DFT results

Crystal; Symmetry; System; Method; Remark; CBM effective mass [m_0]
ScGaO3; Cm; -; r2SCAN+D3(BJ); -; 0.48
CaHBr; -; nanosheet; PBEsol; -; 0.55
Cd5STe4; R3m; -; r2SCAN; -; 0.11
Pb3HfTi2O9; Cmmm; -; r2SCAN; doubtful; 0.78